{"formula": "asymmetric (-9 3 4)/(-5 -1 20) grain boundary with a misorientation of 60° in C11b WSi2", "xc": "r²SCAN", "largest void radius, taken to atomic centers with no atomic radius subtracted [angstrom]": 2.18}
{"formula": "the asymmetric 50.1° grain boundary (2 -3 0)/(-2 8 -7) (Σ39) in CsCl-type NiAl", "xc": "r²SCAN", "largest void radius, taken to atomic centers with no atomic radius subtracted [angstrom]": 2.05}
{"formula": "Σ31 (651)[-111] symmetric tilt grain boundary in diamond-cubic Si", "xc": "r²SCAN", "remark": "may depend on the cell's size", "radius of the largest empty sphere, measured to the nearest atom center [angstrom]": 2.70}
{"formula": "the Σ53 (6-41)[11-2] symmetric tilt grain boundary in fcc Ir", "xc": "r²SCAN", "radius of the largest empty sphere, measured to the nearest atom center [angstrom]": 2.17}
{"formula": "(112)[1-10] symmetrical tilt grain boundary in TiO2 with the rutile structure", "xc": "r²SCAN", "remark": "may depend on the cell's size", "radius of the largest empty sphere, measured to the nearest atom center [angstrom]": 2.02}
{"formula": "Σ29 (520)[001] symmetric tilt grain boundary in fluorite CoSi2", "xc": "r²SCAN", "remark": "may include another fault beside the boundary; a lower structure may exist", "radius of the largest empty sphere, measured to the nearest atom center [angstrom]": 2.42}
{"formula": "(110) twin grain boundary in monoclinic HfO2", "xc": "r²SCAN", "remark": "a lower structure may exist", "radius of the largest empty sphere, measured to the nearest atom center [angstrom]": 2.13}
{"formula": "Σ41 (540)[001] symmetric tilt grain boundary in CsCl-type IrAl", "xc": "r²SCAN", "remark": "a lower structure may exist; may depend on the cell's size", "radius of the largest empty sphere, measured to the nearest atom center [angstrom]": 2.21}